First-principles data

Calculations on rubidium potassium sodium arsenide (RbK3Na2As2) (P3m1, #156) with MACE-MPA-0 (machine-learned potential) yield a ΔHf of -0.36 eV/atom.

With PET-OMat-S (machine-learned potential), we obtain for intermetallic Ta4Rh3 (P6/mmm, #191) a ΔHf of -0.37 eV/atom.

With rMS-RPBEl, we obtain for zinc palladium phosphide (ZnPdP) (F-43m, #216) a ΔHf of -0.17 eV/atom.

With r²SCAN, we obtain for intermetallic WAu (Cmme, #67) a ΔHf of 0.26 eV/atom.

Calculations on ScLuCF2 (C2/m, #12) with r2SCAN+D3(BJ) yield a ΔHf of -2.69 eV/atom.

With GGA-PBEsol, we obtain for intermetallic Ru3RhSn8 (P422, #89) a ΔHf of -0.26 eV/atom.

Calculations on La8Se11S (Pm, #6) with r²SCAN yield a ΔHf of -2.37 eV/atom.

With HSE, we obtain for intermetallic ZrCu2Ni2Ga (Imm2, #44) a ΔHf of -0.28 eV/atom.

Calculations on intermetallic SrLaZn3In (P3m1, #156) with GGA-PBEsol yield a ΔHf of -0.34 eV/atom.

With HSE, we obtain for WCrN (P4/nmm) a ΔHf of 0.16 eV/atom.

With PET-OMat-S (machine-learned potential), we obtain for intermetallic Au4PdIn (C2/m, #12) a ΔHf of -0.17 eV/atom.

With optB86b-vdW, we obtain for cobalt nickel silicide (CoNiSi2) (Pmn2_1, #31) (remark: doubtful: it includes the strain energy of another functional's geometry) a ΔHf of -0.53 eV/atom.